Ba₂TiRuO₆ (space group Fm3̄m, #225)
functional: PBEsol+DMFT
maximum long-time d-shell magnetic moment in the paramagnetic phase: 1.582 Bohr magnetons
max. instantaneous d moment: 2.007 Bohr magnetons

HfAsP (space group P4/nmm, #129), (100) slab, 7.2-Å-thick slab
functional: TASK
remark: doubtful
density of electronic states g(E) within roughly 0.2 eV on either side of the Fermi level: 0.478 states/eV per atom

Cr₄Ga (space group I4/m, #87), (110) slab, 9.0-Å-thick slab
functional: HSE06 hybrid DFT
density of electronic states g(E) within roughly 0.2 eV on either side of the Fermi level: 0.287 states/eV per atom

GaAl₂Te₃ (space group C2/m, #12)
functional: HISS
calculated E_g^dir: 2.369 eV

NaCrF6 (space group Fm-3m), Sr substituting for Na, 1 in 4
functional: v2-sregTM
spin polarisation of the electronic states near the Fermi level: 100 %
net magnetic moment of the simulation cell (spin only): 5 Bohr magnetons
largest local spin magnetic moment μ_spin: 1.287 Bohr magnetons

Fe5Si (space group Cmmm), (010) surface, 11.8 Å film
functional: DFT (PBEsol)
density of electronic states g(E) within roughly 0.2 eV on either side of the Fermi level: 0.946 states/eV per atom
spin polarisation of the electronic states near the Fermi level: 9.26 %
largest local spin magnetic moment μ_spin: 2.409 Bohr magnetons

Sr₄IrO₆ (space group R3̄c, #167)
functional: HSE06 hybrid DFT
calculated electronic band gap: 1.11 eV

Nb₃Mo₁₃ (space group Pm3̄m, #221), neutral point defect Vac_Mo (site 4 of 4), 32-site supercell
functional: HSE06 hybrid DFT
remark: doubtful
density of electronic states g(E) within roughly 0.4 eV on either side of the Fermi level: 0.489 states/eV per atom

Ag₂Cu₂Cd₂SnGeSe₈ (space group C2, #5)
functional: MACE-MPA-0 (machine-learned potential)
average volume per atom: 26.4 Å³/atom

YSc₂N (space group R3̄m, #166)
functional: DFT-LDA
density of electronic states g(E) within roughly 0.2 eV on either side of the Fermi level: 1.073 states/eV per atom
mean carrier speed at the Fermi energy: 1.907 10⁵ m/s

CsK₂Br₃ (space group I4/mmm, #139)
functional: DFT (PBEsol)
compression modulus: 14 GPa

AuAsS₄ (space group P1̄, #2), neutral point defect Vac_Au (site 1 of 2), 36-site supercell
functional: r2SCAN+D3(BJ)
avg. 1NN radial relaxation around the defect (+ outward, − inward): -0.562 Å
maximum host-atom displacement Δr_max: 2.410 Å

HfTa₄Si₃ (space group I4/mcm, #140)
functional: HSE12s
density of electronic states g(E) within roughly 0.4 eV on either side of the Fermi level: 0.490 states/eV per atom

SrCa₂Te₃ (space group Immm, #71), (010) slab, 9.6-Å-thick slab
functional: HSE03
calculated E_g^dir: 2.442 eV

InBiSe₂ (space group R3m, #160), (112̄0) slab, 8.4-Å-thick slab
functional: LAK
remark: doubtful: it includes the strain energy of another functional's geometry
surface energy σ: 0.20 J/m^2

V4W (space group R-3m), (11-20) surface, 8.5 Å film
functional: DFT (PBEsol)
density of electronic states g(E) within roughly 0.2 eV on either side of the Fermi level: 1.294 states/eV per atom

ReO3-type tungsten(VI) oxide
functional: HSE06 hybrid DFT
calculated largest gap near E_F: 1.678 eV
calculated occupied-unoccupied gap: 1.678 eV
expt.: WO3 (P21/c): band gap 2.8 eV (approximate)

Ti₂Ir₃Sn₂ (space group R3m, #160), (112̄0) slab, 4.4-Å-thick slab
functional: BEEF-vdW
density of electronic states g(E) within roughly 0.2 eV on either side of the Fermi level: 0.870 states/eV per atom

CaLa₂ZrO₆ (space group R3̄, #148), (101̄0) slab, 5.2-Å-thick slab
functional: HISS+SOC
remark: doubtful: it includes the strain energy of another functional's geometry
surface energy σ: 1.17 J/m^2

YFeIrSi₂ (space group I4̄m2, #119), point defect Mn_Fe, 1/5 substitution
functional: HSE06 hybrid DFT
remark: doubtful
substitutional energy: -1.15 eV

hexagonal elpasolite Cs₂NaGaF₆, point defect Sr_Cs (19-fold site), 1/8 substitution
functional: r2SCAN+D4
net magnetic moment of the simulation cell (spin only): 1 Bohr magnetons

RuRh2Co2Al5 (space group Cm), (010) surface, 4.1 Å film
functional: PET-OMat-S (machine-learned potential)
surface energy σ: 2.05 J/m^2

TiSn₄S₉Se (space group Cm, #8), freestanding sheet, 1L nanosheet
functional: r2SCAN+rVV10
electron affinity (EA): 5.82 eV

ScVAu4 (space group P4/mmm)
functional: PBEsol+DMFT
maximum long-time d-shell magnetic moment in the paramagnetic phase: 2.382 Bohr magnetons
max. instantaneous d moment: 2.859 Bohr magnetons

SrMnTeO₆ (space group P312, #149), neutral point defect Hᵢ, 27-site supercell
functional: r2SCAN+rVV10
net magnetic moment of the simulation cell (spin only): 8 Bohr magnetons
largest local spin magnetic moment μ_spin: 2.466 Bohr magnetons

CdInGaSe₂Te₂ (space group C2, #5), neutral point defect Ga_In, 35-atom supercell, elemental reference states
functional: HSE06 hybrid DFT
defect formation enthalpy ΔH_f: 0.03 eV

Hf₂TaS₃Se₃ (space group R3, #146), freestanding sheet, 1L nanosheet
functional: DFT-LDA
remark: doubtful: it includes the strain energy of another functional's geometry
heat of formation: -1.26 eV/atom

Ba2C2Br (space group C2/c)
functional: DFT (PBEsol)
heat of formation: -0.74 eV/atom

RbVBr3 (space group P63/mmc), (10-10) surface, 19.0 Å film
functional: HSEsol
VBM depth below vacuum: 4.62 eV

MnRu₂As (space group Fm3̄m, #225), (110) slab, 6.3-Å-thick slab
functional: DFT (PBEsol)
density of electronic states g(E) within roughly 0.2 eV on either side of the Fermi level: 0.736 states/eV per atom
spin polarisation of the electronic states near the Fermi level: 22.34 %
largest local spin magnetic moment μ_spin: 3.510 Bohr magnetons

Hg₃Zn₂Se₅ (space group Cm, #8), point defect Cd_Hg (site 2 of 3), 1/9 substitution
functional: HSE06 hybrid DFT
calculated largest gap near E_F: 0.736 eV
calculated occupied-unoccupied gap: 0.736 eV

BaPtZn3 (space group Cmc21), (010) surface, 12.0 Å film
functional: DFT (PBEsol)
workfunction: 3.00 eV